Simulation summary

## F-43m InP host with magnesium incorporated at 1.56% of the indium lattice positions (3.1×10²⁰ cm⁻³), neutral dopants in a periodic supercell, lattice constants fixed at the undoped r2SCAN+rVV10 values, without SOC
LAK on r2SCAN geometries results
remark: not checked against measurements
M_rms·V_cell for dopant scattering of holes (q = 0.46 Å⁻¹, states 0.16 eV from E_v): 23 eV Å³

## Si3Ge (P-4m2) with In on 4.17% of the Si sites (1.5×10²¹ cm⁻³), ordered alloy, periodic array of neutral dopants, site beside 2 Si and 2 Ge, at the undoped r2SCAN lattice, site symmetry mm2, no spin-orbit coupling
LAK on r2SCAN geometries results
remark: not checked against measurements; another form is close in energy, and other methods may prefer it
M_rms·V_cell for dopant scattering of holes (q = 0.81 Å⁻¹, states 0.34 eV from E_v): 180 eV Å³

## heavily carbon-doped InP (F-43m, 1.2×10²¹ dopant atoms/cm³ on 6.25% of the phosphorus sites), neutral dopants in a periodic supercell, lattice constants fixed at the undoped r2SCAN+rVV10 values, without SOC
r²SCAN results
remark: not checked against measurements
M_rms·V_cell for dopant scattering of holes (q = 0.76 Å⁻¹, states 0.25 eV from E_v): 12 eV Å³

## hexagonal SiC (4H, P6₃mc) containing 7.6×10²⁰ B atoms/cm³ in place of 1.56% of the Si atoms, neutral impurity under periodic boundary conditions, hexagonal-layer site surrounded by 4 C, site-symmetry group 3m, cell held at the undoped r2SCAN lattice, without spin-orbit coupling
HSE06 on r2SCAN geometries results
remark: not checked against measurements; another form is close in energy, and other methods may prefer it
M_rms·V_cell for dopant scattering of holes (q = 0.59 Å⁻¹, states 0.14 eV from E_v): 90 eV Å³

## F-43m InP host with carbon incorporated at 3.7% of the phosphorus lattice positions (7.3×10²⁰ cm⁻³), neutral dopants in a periodic supercell, lattice constants fixed at the undoped r2SCAN+rVV10 values, without SOC
TASK on r2SCAN geometries results
remark: not checked against measurements
M_rms·V_cell for dopant scattering of holes (q = 0.62 Å⁻¹, states 0.28 eV from E_v): 7 eV Å³

## Si3Ge (P-4m2) with Al on 3.12% of the Ge sites (3.8×10²⁰ cm⁻³), ordered alloy, periodic array of neutral dopants, at the undoped r2SCAN lattice, no spin-orbit coupling
r²SCAN results
remark: not checked against measurements
M_rms·V_cell for dopant scattering of holes (q = 0.49 Å⁻¹, states 0.25 eV from E_v): 31 eV Å³

## GaAs (F-43m) with Cd on 6.25% of the Ga sites (1.4×10²¹ cm⁻³), periodic array of neutral dopants, at the undoped r2SCAN lattice, no spin-orbit coupling
LAK on r2SCAN geometries results
remark: not checked against measurements
M_rms·V_cell for dopant scattering of holes (q = 0.78 Å⁻¹, states 0.29 eV from E_v): 100 eV Å³

## F-43m 3C-SiC with B impurities filling 6.25% of the C sites (N_B = 3.0×10²¹ cm⁻³), without spin-orbit coupling, periodic arrangement of neutral dopant atoms, undoped bulk r2SCAN cell dimensions
TASK on r2SCAN geometries results
remark: not checked against measurements
M_rms·V_cell for dopant scattering of holes (q = 1.02 Å⁻¹, states 0.17 eV from E_v): 110 eV Å³

## F-43m InAs host with zinc incorporated at 3.12% of the indium lattice positions (5.6×10²⁰ cm⁻³), neutral dopants in a periodic supercell, lattice constants fixed at the undoped r2SCAN+rVV10 values, without SOC
HSE06 on r2SCAN geometries results
remark: not checked against measurements
M_rms·V_cell for dopant scattering of holes (q = 0.52 Å⁻¹, states 0.24 eV from E_v): 27 eV Å³

## 2H-WS2:As (P63/mmc, [As] = 7.7×10²⁰ cm⁻³, 2.08% of S sites), layered bulk, neutral dopants in a periodic supercell, undoped r2SCAN+rVV10 lattice parameters, without SOC
LAK on r2SCAN+rVV10 geometries results
remark: not checked against measurements
M_rms·V_cell for dopant scattering of holes (q = 0.66 Å⁻¹, states 0.67 eV from E_v): 44 eV Å³

## 2H-MoS2:As (P63/mmc, [As] = 7.7×10²⁰ cm⁻³, 2.08% of S sites), layered bulk, neutral dopants in a periodic supercell, undoped r2SCAN+rVV10 lattice parameters, without SOC
HSE06 on r2SCAN+rVV10 geometries results
remark: not checked against measurements
M_rms·V_cell for dopant scattering of holes (q = 0.66 Å⁻¹, states 0.62 eV from E_v): 65 eV Å³

## SiGe (F-43m) with B on 3.7% of the Ge sites (8.7×10²⁰ cm⁻³), ordered alloy, periodic array of neutral dopants, at the undoped r2SCAN lattice, no spin-orbit coupling
LAK on r2SCAN geometries results
remark: not checked against measurements
M_rms·V_cell for dopant scattering of holes (q = 0.65 Å⁻¹, states 0.43 eV from E_v): 11 eV Å³

## F-43m SiGe host with boron incorporated at 3.12% of the germanium lattice positions (7.3×10²⁰ cm⁻³), ordered alloy, periodic dopants in charge state q = 0, undoped lattice parameters from r2SCAN, w/o SOC
r²SCAN results
remark: not checked against measurements
M_rms·V_cell for dopant scattering of holes (q = 0.57 Å⁻¹, states 0.34 eV from E_v): 42 eV Å³

## 2H-MoSe2 (P63/mmc) with V on 2% of the Mo sites (3.2×10²⁰ cm⁻³), bulk layered crystal, periodic array of neutral dopants, at the undoped r2SCAN+rVV10 lattice, no spin-orbit coupling
TASK on r2SCAN+rVV10 geometries results
remark: not checked against measurements
M_rms·V_cell for dopant scattering of holes (q = 0.44 Å⁻¹, states 0.25 eV from E_v): 150 eV Å³

## F-43m InP host with germanium incorporated at 3.12% of the phosphorus lattice positions (6.1×10²⁰ cm⁻³), neutral dopants in a periodic supercell, lattice constants fixed at the undoped r2SCAN+rVV10 values, without SOC
LAK on r2SCAN geometries results
remark: not checked against measurements
M_rms·V_cell for dopant scattering of holes (q = 0.53 Å⁻¹, states 0.23 eV from E_v): 140 eV Å³

## F-43m GaAs host with carbon incorporated at 3.12% of the arsenic lattice positions (6.9×10²⁰ cm⁻³), without spin-orbit coupling, periodic arrangement of neutral dopant atoms, undoped bulk r2SCAN cell dimensions
TASK on r2SCAN geometries results
remark: not checked against measurements
M_rms·V_cell for dopant scattering of holes (q = 0.55 Å⁻¹, states 0.27 eV from E_v): 49 eV Å³